DFT results

| compound | space group | functional | reflectance at a wavelength of 450 nm [%] | reflectance at a wavelength of 550 nm [%] | reflectance at a wavelength of 633 nm [%] | reflectance at a wavelength of 650 nm [%] |
|---|---|---|---|---|---|---|
| Ni2RhCu | I4/mmm | r²SCAN | 64 | 70 | 71 | 71 |
| CaIr2 | P6_3/mmc | r²SCAN | 62 | 63 | 63 | 64 |
| LaRhPdP2 | P4/nmm | r²SCAN | 38 | 37 | 46 | 48 |
| double perovskite Sr2YIrO6 | Fm-3m | r²SCAN | 23 | 16 | 13 | 12 |
| Pd12InGa3 | P4/mmm | r²SCAN | 59 | 67 | 65 | 64 |
| Ba2PdCu3Sn4 | P-4m2 | r²SCAN | 40 | 46 | 62 | 64 |
| La4PtGa3 | Pmm2 | r²SCAN | 50 | 55 | 56 | 56 |
| YFe6Si6 | P6/mmm | r²SCAN | 45 | 50 | 49 | 49 |
| SrLaPt2In4 | Amm2 | r²SCAN | 55 | 54 | 51 | 51 |
| Hf5Sn3 | P6_3/mcm | r²SCAN | 49 | 54 | 54 | 52 |
| Hf3Mo2Pt | P-3m1 | r²SCAN | 52 | 58 | 62 | 61 |
| Ba2Mo3As3 | P-6m2 | r²SCAN | 46 | 45 | 43 | 43 |
| Sr2Pd4Ge3As | P-4m2 | r²SCAN | 38 | 62 | 68 | 69 |
| SrIrPdSn2 | P4/nmm | r²SCAN | 41 | 56 | 62 | 64 |
| Zr3Ga | I4/mmm | r²SCAN | 56 | 53 | 55 | 55 |
| HoRu2P2 | I4/mmm | r²SCAN | 40 | 45 | 47 | 47 |